{"compound": "(01-12) surface of α-AlF3 at its hexacoordinate site", "system": "ligand transfer F* + SiCl4 → Cl* + SiFCl3, which hands Cl to a top Al atom (originally bonded to 6 F; already with 1 Cl in place of as many F), 1.92 nm² surface cell", "method": "rev-vdW-DF2//r2SCAN+rVV10", "remark": "not checked against measurements; the product has a lower form", "reaction energy (from the separated reactants to the separated products) [eV]": 1.49, "desorption energy of the gaseous product [eV]": 1.04}
{"compound": "aqueous cleavage of the Al-N bond of [Al(OH)3-NH2]⁻ (a cluster model of AlN in an alkali) by H2O2 (keeping its O-O bond)", "system": "3 additional explicit waters, etchant concentration 1 mol/L, via initial coordination of the entering group to the metal", "method": "ωB97M-V/C-PCM//B3LYP-D4", "remark": "this method missed its lab check; the metal has fewer neighbors than in many solids, so may react far more easily than its film; the metal may hold too few waters; ωB97M-V's barriers on metals are below measured ones", "Gibbs energy barrier at 25 °C (largest rise from the reactants or any minimum reached first) [kJ/mol]": 43.1, "log10 of the Eyring rate per bond in s⁻¹ (25 °C, 1 mol/L of etchant)": 5.2}
{"compound": "rutile-type TiO2 with 2 Al on the Ti sublattice and 2 Cl on the O sublattice per 8-formula-unit cell", "system": "most stable of the configurations tested, unstressed, monoclinic Cm, axes as in ideal rutile with a ≤ b", "method": "r2SCAN+rVV10", "remark": "not checked against measurements; undoped rutile TiO2 comes out much too soft; includes local shifts around the defects", "mean polar displacement of Ti along a [Å]": 0.073, "mean polar displacement of Ti along b [Å]": 0.073, "mean polar displacement of Ti along c [Å]": 0.049}
{"compound": "Ru", "space_group": "P63/mmc", "system": "O_i center", "method": "PBEsol + defect scattering theory", "residual resistivity in the dilute limit (averaged over directions) [μΩ cm per at.%]": 6.53}
{"compound": "the reaction CF3C(O)O* → CF3* + CO2* on Ir(211)", "method": "harmonic transition-state theory on RPBE//rev-vdW-DF2", "log10 of the forward rate constant in s⁻¹ (200 °C)": -10.8, "log10 of the forward rate constant in s⁻¹ (300 °C)": -6.6, "log10 of the forward rate constant in s⁻¹ (400 °C)": -3.6, "log10 of the backward rate constant in s⁻¹ (300 °C, per site at unit coverages)": -7.6}
{"compound": "bare a-InGaZnO4", "system": "surface Ga atom (bonded to 4 O, and to F of the adsorbate; 2.2 Å below the adsorbate-free surface's top heavy atom) beside intact adsorbed SiF4, adsorption density 0.86 nm⁻²", "method": "r2SCAN on r2SCAN+rVV10 geometries", "remark": "one small patch, and a learned potential made the glass", "Bader charge of Ga (ground state) [e]": 1.97, "Bader charge of Ga (with the core hole, counting its charge) [e]": 2.36}
{"compound": "H-covered Si(110) surface, apart from the reacting sites", "system": "reaction P(SiH3)3(g) → P(SiH3)2* + SiH3* (dissociative adsorption) at two bonded surface atoms (bare Si and bare Si), 1.25 nm² surface cell", "method": "transition-state theory on HSE06-D3(BJ)//r2SCAN+rVV10 with a CCSD(T) cluster correction", "remark": "r2SCAN+rVV10 missed its lab check on barriers", "log10 of the rate constant of crossing the barrier in s⁻¹ (from the adsorbed state, 400 °C)": 11.1, "log10 of the rate constant of crossing the barrier in s⁻¹ (from the adsorbed state, 600 °C)": 11.5, "log10 of the rate constant of crossing the barrier in s⁻¹ (from the adsorbed state, 800 °C)": 11.7, "log10 of the rate constant of crossing the barrier in s⁻¹ (from the adsorbed state, 1000 °C)": 11.9}
{"compound": "BH2F adsorbed on Mo(321)", "method": "optB88-vdW//rev-vdW-DF2", "remark": "the same calculation in rev-vdW-DF2 missed its lab check on binding energies", "harmonic free energy of adsorption at 10 Pa (200 °C) [eV]": -0.68, "harmonic free energy of adsorption at 10 Pa (300 °C) [eV]": -0.42, "harmonic free energy of adsorption at 10 Pa (400 °C) [eV]": -0.18}
{"compound": "gaseous AlF(OH)", "system": "name: fluoro(hydroxo)aluminium", "method": "binary-encounter-Bethe (BEB) theory on Hartree-Fock orbitals with an ωB97M-V threshold", "remark": "not checked against measurements", "peak total electron-impact ionization cross section [Å²]": 5.28, "electron energy at the peak of the ionization cross section [eV]": 86}
{"compound": "clean GaP(001)-2×4 with mixed dimers", "system": "reaction As4(g) → As4* (adsorption of a growth species), 2.36 nm² supercell", "method": "r2SCAN+rVV10", "change in the cell's outward dipole (with the molecule adsorbed, from the slab before adsorption) [e Å]": 0.13}
{"compound": "otherwise clean 2×1 surface of fully strained Si0.5Ge0.5(001) on Si, in-plane strain −2.0%", "system": "reaction BCl2* → BCl* + Cl* (decomposition of an adsorbed fragment; the group's Cl moves to a surface Si atom that is two bonds from its site, and its B atom bonds to a surface Ge atom that is two bonds from its site) at the two atoms of one dimer (Si-BCl2 and Si-Cl), 2.36 nm² surface cell", "method": "HSE06-D3(BJ)//r2SCAN+rVV10", "remark": "not checked against measurements; a state with two lone dangling bonds may have a lower, spin-polarized form; one random arrangement of the alloy", "reaction energy [eV]": 0.18}
{"compound": "chlorinated α-Al2O3(0001), with 5.1 terminal Cl and 5.1 bridging OH per nm²", "system": "etch step *AlCl + *OH + HF(g) + HF(g) → *AlCl-F + HF(g) + H2O(g) (HF turning OH into H2O, with a second HF as the proton's relay), 1.37 nm² cell", "method": "HSE06-D3(BJ)//r2SCAN+rVV10", "remark": "not checked against measurements; includes a rearrangement after desorption; the product is barely a minimum", "desorption energy of both gaseous products [eV]": -0.63}
{"compound": "monoclinic HfO2", "system": "Cu_Hf center, charge -1, spin 1, about C1 symmetry, nucleus: Hf with 7 O at 2.03 to 2.26 Å, 3.79 Å from the atom with the most spin", "method": "PBEsol on HSE06 geometries", "remark": "hardly checked against measurements for such a metal; the ground state is unsure; the isotropic part lacks core polarization", "isotropic ¹⁷⁷Hf hyperfine coupling a [MHz]": 14.6, "axial ¹⁷⁷Hf hyperfine coupling b (A∥ = a + 2b) [MHz]": 1.43}
{"compound": "P4mm BaTiO3(001) slab between two RuO2-terminated SrRuO3(001) electrodes held at the same potential", "system": "13 cation planes thick, ending in BaO, cubic perovskite SrRuO3 strained to fit the film, abrupt single-domain model, planes counted from the interface that the polarization points away from", "method": "r2SCAN+rVV10", "remark": "not checked against measurements", "out-of-plane polar cation-anion offset in cation plane 7 [Å]": 0.04, "out-of-plane polar cation-anion offset in cation plane 8 [Å]": 0.06, "out-of-plane polar cation-anion offset in cation plane 9 [Å]": 0.04, "out-of-plane polar cation-anion offset in cation plane 10 [Å]": 0.06, "out-of-plane polar cation-anion offset in cation plane 11 [Å]": 0.04, "out-of-plane polar cation-anion offset in cation plane 12 [Å]": 0.05}
{"compound": "amorphous InGaO_x (In/Ga = 2/1)", "system": "In atom (bonded to 6 O; 3.99 Å from the defect) at an O vacancy (charge 0; the missing O was bonded to 1 In and 2 Ga; nearest metals Ga at 2.0 Å, In at 2.1 Å, Ga at 2.3 Å, In at 2.4 Å and In at 3.2 Å)", "method": "r²SCAN", "remark": "not checked against measurements; a learned potential made the glass; with the core hole its sign may differ", "initial-state In 1s binding-energy shift (relative to its element's mean in the defect-free film) [eV]": -0.44, "initial-state In 1s binding-energy shift (relative to the same atom without the defect) [eV]": 0.00}
{"compound": "the gas-phase dissociative electron attachment e⁻ + ZrCl2 → ZrCl + Cl⁻", "method": "CCSD(T)//ωB97X-D3(BJ)", "remark": "not checked against measurements; a ground state's spin is unsure", "thermochemical threshold energy at 0 K [eV]": 1.92}
{"compound": "pristine Cu(111)", "system": "H2O adsorbed on a full inhibitor layer of acetylacetone (enol) (bound by Hacac → C5H7O2* + ½ H2; 2.7 per nm²), 1.48 nm² supercell", "method": "transition-state theory on r2SCAN+rVV10", "remark": "this method missed its lab check on layers' densities and losses; includes a rearrangement of the surface", "Arrhenius activation energy of molecular desorption (250 °C) [eV]": 0.67, "log10 of the prefactor of molecular desorption in s⁻¹ (250 °C)": 17.0, "log10 of the rate constant of molecular desorption in s⁻¹ (150 °C)": 8.9, "log10 of the rate constant of molecular desorption in s⁻¹ (250 °C)": 10.5, "log10 of the rate constant of molecular desorption in s⁻¹ (350 °C)": 11.5, "log10 of the rate constant of molecular desorption in s⁻¹ (450 °C)": 12.3}
{"compound": "an isolated pair of neutral Cd and Sn atoms", "system": "lowest electronic state found, relative to the separate atoms", "method": "scalar-relativistic PBE0", "remark": "not checked against measurements", "interaction energy (1.4 Å apart) [eV]": 49.01, "interaction energy (1.5 Å apart) [eV]": 31.96, "interaction energy (1.6 Å apart) [eV]": 20.89, "interaction energy (1.8 Å apart) [eV]": 8.798, "interaction energy (2 Å apart) [eV]": 3.386, "interaction energy (2.2 Å apart) [eV]": 0.929}
{"compound": "amorphous In-Ga-Zn oxide (In:Ga:Zn = 2:1:1)", "system": "O atom (bonded to 2 In and 2 Zn; 3.33 Å from the defect) at an O vacancy (charge 0; the missing O was bonded to 3 In and 1 Zn; nearest metals Zn at 1.7 Å, In at 1.8 Å, In at 2.2 Å, In at 2.6 Å and Zn at 3.5 Å)", "method": "LAK on r2SCAN geometries", "remark": "such values missed their lab check; a learned potential made the glass", "quadrupole coupling C_Q of ¹⁷O [MHz]": -2.18}
{"compound": "Os-rich anti-phase boundary on the (1 1 1) plane with translation vector 1/2[1 -1 1] in OsAl (CsCl structure)", "method": "LAK + Landauer transport", "remark": "the same calculation in r2SCAN missed its lab check on pure metals' clean boundaries", "specific resistance [fΩ m²]": 3.76, "mean electron reflection probability [%]": 83.6, "Landauer conductance per area [×10¹⁵ S/m²]": 0.2223}
{"compound": "methylated amorphous SiO2 with 2.8 Si-CH3/nm² and 1.4 OH/nm² (model of SiOCH)", "system": "bis(acetylacetonato)dicarbonylruthenium adsorbed on a full inhibitor layer of bis(dimethylamino)dimethylsilane (bound by SiMe2(NMe2)2 + H* → SiC4H12N* + C2H7N; 0.7 per nm²), 1.45 nm² supercell", "method": "optB88-vdW//r2SCAN+rVV10", "remark": "not checked against measurements; one patch of a glass that a learned potential made; the slab may have a lower form", "molecular adsorption energy (negative if bound) [eV]": -1.11}
{"compound": "gaseous Si(SiMe3)Cl3", "system": "name: trichloro(trimethylsilyl)silane", "method": "PBE0-D3(BJ)//ωB97X-D3(BJ)", "vertical ionization energy [eV]": 9.50, "adiabatic ionization energy [eV]": 8.69}
{"compound": "the gas-phase ion-pair formation e⁻ + SiH(vinyl) → Si(vinyl)⁺ + H⁻ + e⁻", "method": "r2SCAN-D4//ωB97X-D3(BJ)", "remark": "not checked against measurements", "thermochemical threshold energy at 0 K [eV]": 9.30}
{"compound": "dissociation of adsorbed Mo(C6H6)(NH3) into adsorbed Mo(C6H6)(NH2) and H on Mo/N-terminated β-Mo2N(001)", "method": "harmonic transition-state theory on r2SCAN+rVV10//rev-vdW-DF2", "remark": "the same calculation in rev-vdW-DF2 missed its lab check on barriers", "log10 of the backward rate constant in s⁻¹ (300 °C, per site at unit coverages)": -1.0}